[r2SCAN+SOC] As4 Sc5 Se1 in Immm (remark: doubtful: it includes the strain energy of another functional's geometry): formation energy = -1.7 eV/atom
[HSE06] B1 Ga3 In1 P5 in R3m: formation energy = -0.3 eV/atom